Simulation summary

According to RPBE//rev-vdW-DF2, Al/Co-terminated CoAl(110) with adsorbed CH$_3$C(C)CH$_3$ (remark: the same calculation in rev-vdW-DF2 missed its lab check) has a formation energy (against CH4(g) and H2(g)) of 3.97 eV.